According to GGA-PBEsol, the (1 0 0) surface plane of MgMnGe (P4/nmm, No. 129) (9.6 Å thick) has a work function Φ of 4.3 eV.
According to GGA-PBEsol, L12 Ni₃Ge (Pm3̄m, No. 221) has an electronic DOS in a window of about ±0.4 eV centered on the Fermi energy of 0.685 states/eV per atom.
At the PET-OMat-S (machine-learned potential) level, Ti₂NbSb (P4/mmm, No. 123) shows an incompressibility of 124 GPa.
According to r²SCAN, a neutral N-site vacancy (VN) (site 2 of 3) in ScAl₅N₆ (P4̄m2, No. 115) (48-atom supercell) (remark: doubtful: the moment doesn't fit the electron count, so bands are partly filled on this k-mesh) has a theoretical widest gap in the density of states around EF of 2.175 eV and a theoretical ε(lowest unoccupied) − ε(highest occupied) of 0.000 eV.